RPBE on r2SCAN geometries predicts that one impact of a neutral 4 eV Xe atom on uncovered Pt(111) substrate (incidence angle 45° from the surface normal, impact parameters 1.08 and 1.87 Å to two top-layer Pt atoms, slab at 0 K, at peak force on the projectile) (remark: not checked against measurements; one trajectory, not a mean) has a system potential energy measured from that of the unperturbed target and the free projectile of 2.38 eV.